According to DFT-LDA, ordered Ga$_{0.625}$Al$_{0.375}$As$_{0.5}$Sb$_{0.5}$ (Cm) (uniaxially strained by +2% along [100]) has a unit-cell parameter a of 28.66 Å, a cell length b of 4.112 Å, a unit-cell edge length c of 7.133 Å, a crystal density of 4.984 g cm⁻³, a nearest-neighbor distance averaged over all atoms of 2.505 Å and a min. Sb–1NN distance of 2.566 Å.